Simulation summary

| formula | space group | case | method | remark | result |
|---|---|---|---|---|---|
| Al₂SrGe₂O₈ | P3̄, No. 147 | - | r2SCAN meta-GGA | - | highest phonon frequency 1148 cm-1; highest longitudinal phonon frequency at gamma 1148 cm-1; mean phonon frequency 427 cm-1; Debye temperature of the mean phonon frequency 818 K; widest phonon gap 135 cm-1; zero point energy 79.3 meV/atom |
| barium bismuth oxyborate (BaBiBO₄) | P2₁/m, No. 11 | - | r2SCAN meta-GGA | - | rms displacement along one axis at 0 K (Ba) 0.038 Å; rms displacement along one axis at 0 K (Bi) 0.034 Å; rms displacement along one axis at 0 K (B) 0.054 Å; rms displacement along one axis at 0 K (O) 0.059 Å |
| BeB₂C₂ | Pmmn, No. 59 | - | r2SCAN meta-GGA | - | formation energy -0.15 eV per atom |
| inverse spinel nickel indium sulfide | Imma, No. 74 | 300 K | r2SCAN meta-GGA | - | cubic forces at classical thermal displacements percent of harmonic 19; four phonon percent of heat carrying phonons scattering 6; tunnelling percent of conductivity 2 |
| HgCuSI | Pna2₁, No. 33 | - | HSE06 hybrid DFT | - | electronic permittivity 6.39; refractive index 2.53; birefringence 0.274; reflectance below the gap 0.188; electronic polarisability 15.8 Å³ per formula unit |
| Re₂SbO₆ | C2/c, No. 15 | - | r2SCAN + SOC | The undoped crystal's own electrons and holes change the coefficient by 10 μV/K or more up to 10²¹ per cm³ at 300 K, up to 10²¹ at 600 K and up to 10²¹ at 900 K, and the second set's often at heavier doping and lower temperature too. Those values, of which some even have their sign reversed, hang on the overlap, and on giving electrons and holes the same relaxation time. r2SCAN can close a real gap. HSE06 gives these bands no gap | undoped conductivity over relaxation time (third, 300 K) 7.4 ×10¹⁸ per Ω m s; undoped conductivity over relaxation time (third, 600 K) 7.5 ×10¹⁸ per Ω m s; undoped conductivity over relaxation time (third, 900 K) 7.7 ×10¹⁸ per Ω m s |
| γ-Ta₂Ba₄O₉ | P6₃/m, No. 176 | - | r2SCAN meta-GGA | - | mean linear thermal expansion at 300 K 5.6 ppm/K; mean linear thermal expansion from 300 to 1000 K 6.4 ppm/K; fully quasi harmonic thermal expansion at 300 K 5.7 ppm/K; mean Gruneisen parameter at 300 K 0.69; thermal pressure at 300 K 1.3 MPa/K; zero point swelling 0.44 % of volume |
| HfMgN₂ | Pnma, No. 62 | holes | r2SCAN + SOC | - | Seebeck coefficient at 600 K (doping 1e+18 per cm³) 529 μV/K; Seebeck coefficient at 600 K (doping 1e+19 per cm³) 333 μV/K; Seebeck coefficient at 600 K (doping 1e+20 per cm³) 153 μV/K; Seebeck coefficient at 600 K (doping 1e+21 per cm³) 52 μV/K |